Within r2SCAN, Ga2Sc4O (P2_1/m) is found to have an interband contribution to ε2 at 0.5 eV of 37, an interband contribution to ε2 at 0.75 eV of 33, an interband contribution to ε2 at 1 eV of 36, an interband contribution to ε2 at 1.25 eV of 30, an interband contribution to ε2 at 1.5 eV of 25 and an interband contribution to ε2 at 2 eV of 14.
C14H6N4O7 (P2_1) was studied in r2SCAN+rVV10, where its energy above the convex hull equals 572 meV per atom, its cohesive energy of the solid equals 5.23 eV atom⁻¹ and its ρ_calc equals 1.74 g/cm^3.
Ta3PuTl2O12 (R-3m) was studied in r2SCAN+U, where its mean net atomic charge of Tl from Bader analysis equals 0.87 e, its mean net atomic charge of Pu from Bader analysis equals 2.83 e, its mean net atomic charge of Ta from Bader analysis equals 3.07 e and its mean net atomic charge of O from Bader analysis equals -1.15 e.
SnAs2Se4 (Cmcm) was studied in r2SCAN, where its electric field gradient Vzz at Sn equals 24.6 ×10²¹ V/m², its EFG asymmetry parameter η at the Sn site equals 0.45, its electric field gradient Vzz at As equals -2.80 ×10²¹ V/m², its EFG asymmetry parameter η at the As site equals 0.17, its modulus of the arsenic nuclear quadrupole coupling e²Qq/h equals 21.1 MHz and its highest-frequency As NQR line equals 10.6 MHz.
Y3Se2S (P-3m1) was studied in r2SCAN, where its shear modulus of elasticity equals 39.3 GPa, its E equals 103 GPa, its Poisson's ratio σ equals 0.31, its ρ_calc equals 5.51 g/cm^3, its bulk modulus −V(∂P/∂V) equals 88.5 GPa and its Ranganathan–Ostoja-Starzewski anisotropy index equals 3.6.
Within r2SCAN, LaNiCu11 (C2/m) is found to have a minimum Cu–Cu interatomic distance of 2.41 angstrom, a distance between the nearest nickel and copper atoms of 2.41 angstrom and a distance between the nearest lanthanum and copper atoms of 3.02 angstrom.
Within r2SCAN, GaRu4Y5 (P4/mmm) is found to have an average volume per atom of 20 Å³ per atom.
Within r2SCAN+rVV10, Ba2TeSe (P4/mmm) is found to have an elastic constant C11 of 62.0 GPa, an elastic constant C12 of 34.5 GPa, an elastic constant C13 of 10.7 GPa, an elastic constant C33 of 86.0 GPa, an elastic constant C44 of 13.5 GPa and an elastic constant C66 of 37.7 GPa.